Task: estimate the PBEsol+DMFT result for NbW₃CN₃ in P6̄m2, No. 187.
Answer: largest long-lived d-shell local moment in the paramagnetic state 0.000 Bohr magnetons, maximum instantaneous local moment of a d shell 1.578 Bohr magnetons and mass enhancement m*/m 1.014

Task: estimate the PBEsol+DMFT result for Sc₃RuLi₂ in P4/mmm, No. 123.
Answer: largest long-lived d-shell local moment in the paramagnetic state 0.044 Bohr magnetons, maximum instantaneous local moment of a d shell 1.441 Bohr magnetons and mass enhancement m*/m 1.005

Q: What does PBEsol+DMFT give for HfMoCN in P31m?
A: The largest long-lived d-shell local moment in the paramagnetic state is 0.192 Bohr magnetons, the maximum instantaneous local moment of a d shell is 1.753 Bohr magnetons and the mass enhancement m*/m is 1.079.

Task: estimate the PBEsol+DMFT result for ordered MnS₀.₇₅Se₀.₂₅ in Cm, No. 8 (remark: not the ground state).
Answer: largest long-lived d-shell local moment in the paramagnetic state 4.803 Bohr magnetons and maximum instantaneous local moment of a d shell 4.823 Bohr magnetons

Q: What does PBEsol+DMFT give for MnO in P6₃mc, No. 186 (constrained to the CdO lattice)?
A: The largest long-lived d-shell local moment in the paramagnetic state is 4.883 Bohr magnetons and the maximum instantaneous local moment of a d shell is 4.895 Bohr magnetons.

Q: What does PBEsol+DMFT give for VWS₃Se in P3m1, No. 156 (constrained to the TaWS₃Se lattice)?
A: The largest long-lived d-shell local moment in the paramagnetic state is 0.570 Bohr magnetons, the maximum instantaneous local moment of a d shell is 1.853 Bohr magnetons and the mass enhancement m*/m is 1.553.

Task: estimate the PBEsol+DMFT result for Rb₂NaRhBr₆ in P3̄m1, No. 164.
Answer: largest long-lived d-shell local moment in the paramagnetic state 0.033 Bohr magnetons and maximum instantaneous local moment of a d shell 1.119 Bohr magnetons

Q: What does PBEsol+DMFT give for TlMnF₆ in R3̄, No. 148 (constrained to the TlCoF₆ lattice) (remark: doubtful: the result may owe much to the strain of another method's geometry)?
A: The largest long-lived d-shell local moment in the paramagnetic state is 2.952 Bohr magnetons and the maximum instantaneous local moment of a d shell is 3.089 Bohr magnetons.

Q: What does PBEsol+DMFT give for ZrMoS2Te2 in P-6m2?
A: The largest long-lived d-shell local moment in the paramagnetic state is 0.123 Bohr magnetons, the maximum instantaneous local moment of a d shell is 1.791 Bohr magnetons and the mass enhancement m*/m is 1.045.

Task: estimate the PBEsol+DMFT result for Z-phase TaCrN in P4/nmm (-0.75% biaxial strain in the (001) plane).
Answer: largest long-lived d-shell local moment in the paramagnetic state 0.103 Bohr magnetons, maximum instantaneous local moment of a d shell 1.865 Bohr magnetons and mass enhancement m*/m 1.192

Q: What does PBEsol+DMFT give for Sr₂CuO₃ in Immm, No. 71 (-2% (010) biaxial strain)?
A: The largest long-lived d-shell local moment in the paramagnetic state is 0.115 Bohr magnetons, the maximum instantaneous local moment of a d shell is 0.756 Bohr magnetons and the mass enhancement m*/m is 1.522.

Task: estimate the PBEsol+DMFT result for geikielite (MgTiO₃) in R3̄, No. 148 (-4.5% [0001] uniaxial strain).
Answer: largest long-lived d-shell local moment in the paramagnetic state 0.000 Bohr magnetons and maximum instantaneous local moment of a d shell 1.166 Bohr magnetons